crystal & space group & case & method & share of C s in the states at a free layer's Fermi level [%] & share of C p in the states at a free layer's Fermi level [%] & share of I s in the states at a free layer's Fermi level [%] & share of I p in the states at a free layer's Fermi level [%] & share of Y s in the states at a free layer's Fermi level [%] & share of Y d in the states at a free layer's Fermi level [%] \\
\hline
CIY & C2/m & orbitals: C I Y & r2SCAN+D4 & 0.00 & 30 & 0.00 & 7 & 0.00 & 60 \\